Task: estimate the r2SCAN result for an O atom (bonded to 1 In and 2 Ga; 3.26 Å from the defect) at an O vacancy (charge +2; the missing O was bonded to 2 Ga and 2 Zn; nearest metals Zn at 1.8 Å, Zn at 2.5 Å, Ga at 2.5 Å, Ga at 2.6 Å and Zn at 3.5 Å) in low-density a-InGaZnO4 model with ρ = 5.24 g·cm⁻³ (remark: not checked against measurements; a learned potential made the glass; includes a lasting rearrangement of the glass; without the cell's charged background, about 0.2 eV higher per unit of positive charge; with the core hole its sign may differ).
Answer: initial-state O 1s core-level binding energy shift relative to the O average in the defect-free film 0.35 eV and change in the atom's initial-state O 1s binding energy on introducing the defect -0.12 eV